crystal, symmetry, system, theory, result
ZnS, F-43m, "Cu_Zn at the perfect screw dislocation, Burgers vector 1/2⟨110⟩, line along ⟨110⟩, core structure: shuffle set, in the middle of a six-membered ring, one defect per 15.2 Å of line", r2SCAN, "nearest-neighbor distance of Cu at the dislocation core, charge state -1 2.19 Å; net atomic charge of Cu at the dislocation core from Löwdin population analysis, charge state -1 0.63 e; core-centre distance of the minimum-energy site, charge -1 2.6 Å; excess Voronoi volume of its most stable site in the clean dislocation core, for charge state -1 0.8 %"
GaAs, F-43m, "Cu on Ga's site at the perfect screw dislocation, Burgers vector 1/2⟨110⟩, line along ⟨110⟩, core structure: glide set, reconstructed with a double period, one defect per 16.0 Å of line", r2SCAN, "nearest-neighbor distance of Cu at the dislocation core, charge state 0 2.27 Å; net atomic charge of Cu at the dislocation core from Löwdin population analysis, charge state 0 0.68 e; core-centre distance of the minimum-energy site, charge 0 1.5 Å; excess Voronoi volume of its most stable site in the clean dislocation core, for charge state 0 5.3 %"